When Y5Ga2Pb13 (Pm) is calculated with DFT (r2SCAN), the lowest optical phonon frequency is 31 cm⁻¹, the maximum phonon frequency ω_max at the Gamma point (no NAC) is 143 cm⁻¹ and the ν(Y) for oscillation in unison with its own images is 95 cm⁻¹.

When BeFeF4 (Cmcm) is calculated with r2SCAN+rVV10, the lowest optical phonon frequency is 101 cm⁻¹.

We ran r2SCAN+U on KNa2CaFe2(PO4)3 (C2/c) and found that its lowest optical phonon frequency is 41 cm⁻¹.

We ran r2SCAN+U on Magnéli phase Ti5O9 and found that its lowest optical phonon frequency is 125 cm⁻¹.

When Cu2Ti3O8 (C2/m) is calculated with r2SCAN+U, the lowest optical phonon frequency is 95 cm⁻¹.

When Ta2O3(SeO3)2 (C2/m) is calculated with r2SCAN+D4, the lowest optical phonon frequency is 45 cm⁻¹, the highest Γ-point phonon frequency including LO–TO splitting is 993 cm⁻¹, the total width of the hyperbolic bands is 520 cm⁻¹ and the lowest polar phonon frequency is 78 cm⁻¹.

When MnVO4 (C2/m) is calculated with r2SCAN+U, the lowest optical phonon frequency is 100 cm⁻¹.